First-principles data

Q: What does DFT-r2SCAN give for monoclinic Ir$_{2}$Cu$_{2}$Ag in #12?
A: The mean distance between the silver site and the 12 closest atoms is 2.720 Å.